Computed values

Calculations on a Sc2RuIr(110) slab (Fm-3m, no. 225) (6.7 Å film) with DFT (PBEsol) yield a density of states within about 0.2 eV of the Fermi level of 1.000 states/eV per atom.
With r²SCAN+rVV10, we obtain for a neutral vacant Si site (Va(Si)) (site 3 of 4) in Ge3Si (Pm, no. 6) (64-atom cell, Si-rich) (remark: doubtful) a formation energy of 2.58 eV.
Calculations on W substituting for Ta in Ta2Nb2Mn (I4/mmm) (1 in 10) with DFT (r2SCAN) yield a substitution energy of 0.32 eV.
With PBEsol+DMFT, we obtain for Cu substituting for Co in Fe2CoGe (F-43m) (12.5% Cu) a largest lasting moment of a d shell in the paramagnet of 2.456 μB and a largest instantaneous moment of a d shell of 2.680 μB.